Simulation summary

compound; case; method; remark; result
CH3OH(ads) → CH3O(ads) + H(ads) on Rh(111) at a PF3 precoverage of 3.0 nm⁻²; 1.01 nm² of surface per periodic cell; harmonic transition-state theory on r²SCAN+rVV10//rev-vdW-DF2; "the same calculation in rev-vdW-DF2 missed its lab check on clean surfaces' barriers; the slab's lower magnetic state isn't used"; "base-10 logarithm of the forward reaction rate constant in s⁻¹ at 200 °C 5.1; base-10 logarithm of the forward reaction rate constant in s⁻¹ at 300 °C 6.5; base-10 logarithm of the forward reaction rate constant in s⁻¹ at 400 °C 7.5; common logarithm of the rate constant of the back reaction in s⁻¹ per site, at 300 °C and unit coverages 4.3"
reaction N2H4* → 2 NH2* on Mo(110) precovered with 1.1 PhMe per nm²; 1.75 nm² of surface per periodic cell; harmonic transition-state theory on RPBE//rev-vdW-DF2; -; "base-10 logarithm of the forward reaction rate constant in s⁻¹ at 200 °C 10.9; base-10 logarithm of the forward reaction rate constant in s⁻¹ at 300 °C 11.4; base-10 logarithm of the forward reaction rate constant in s⁻¹ at 400 °C 11.7; common logarithm of the rate constant of the back reaction in s⁻¹ per site, at 300 °C and unit coverages -12.5"
the reaction Ru(cymene)(tmm)* → Ru(tmm)* + cymene* on Ru(0001) precovered with 7.5 O per nm²; 1.59 nm² cell, cymene: p-cymene, tmm: trimethylenemethane; harmonic transition-state theory on rev-vdW-DF2; "this method missed its lab check on clean surfaces' barriers; the path may rise further; only an estimate, as no saddle converged; may be too fast, as any rise to the separated fragments isn't counted"; "base-10 logarithm of the forward reaction rate constant in s⁻¹ at 200 °C -4.5; base-10 logarithm of the forward reaction rate constant in s⁻¹ at 300 °C -1.5; base-10 logarithm of the forward reaction rate constant in s⁻¹ at 400 °C 0.6"
the reaction CHCOH* → CCOH* + H* on Ir(100); -; harmonic transition-state theory on r²SCAN+rVV10//rev-vdW-DF2; the same calculation in rev-vdW-DF2 missed its lab check on barriers; "base-10 logarithm of the forward reaction rate constant in s⁻¹ at 200 °C 2.7; base-10 logarithm of the forward reaction rate constant in s⁻¹ at 300 °C 4.6; base-10 logarithm of the forward reaction rate constant in s⁻¹ at 400 °C 5.9; common logarithm of the rate constant of the back reaction in s⁻¹ per site, at 300 °C and unit coverages 5.9; log10 of the fraction of gas-phase collisions with the surface that lead to reaction at 300 °C 0.0"
reaction Hf(N(CH3)2)3(NH3)(Cp)* → Hf(HN(CH3)2)(N(CH3)2)2(NH2)(Cp)* on Hf/N-terminated HfN(100); -; harmonic transition-state theory on optB88-vdW//rev-vdW-DF2; "the same calculation in rev-vdW-DF2 missed its lab check on barriers; a much lower path may exist"; "base-10 logarithm of the forward reaction rate constant in s⁻¹ at 200 °C -5.1; base-10 logarithm of the forward reaction rate constant in s⁻¹ at 300 °C -1.9; base-10 logarithm of the forward reaction rate constant in s⁻¹ at 400 °C 0.3; base-10 logarithm of the reverse reaction rate constant in s⁻¹ at 300 °C -8.9"
reaction NiCpN* → NiN* + (Cp)* on Al-terminated NiAl(100); -; harmonic transition-state theory on r²SCAN+rVV10//rev-vdW-DF2; "the same calculation in rev-vdW-DF2 missed its lab check on barriers; no saddle, and the path may rise further"; "base-10 logarithm of the forward reaction rate constant in s⁻¹ at 200 °C 9.4; base-10 logarithm of the forward reaction rate constant in s⁻¹ at 300 °C 10.0; base-10 logarithm of the forward reaction rate constant in s⁻¹ at 400 °C 10.5; common logarithm of the rate constant of the back reaction in s⁻¹ per site, at 300 °C and unit coverages 7.5"